Ru [No. 194], Co on Ru's site at the coherent twin boundary on (10-12) by r2SCAN (remark: not checked against measurements) => segregation energy (on the tighter site in the fault plane, negative if bound) -0.498 eV
single Cu adatom on Co(0001) with Ir in a quarter of its top layer by r2SCAN+rVV10 (remark: not checked against measurements; the added element's arrangement is assumed) => hopping diffusion barrier in the easiest direction 0.111 eV